Simulation summary

With r²SCAN, we obtain for Ga on C's site in C (Fd-3m) (remark: this charge state isn't settled) a distance from the Ga atom to its nearest neighbour, C (charge +1) of 1.77 Å and a displacement of the Ga atom from the lattice site (charge +1) of 0.03 Å.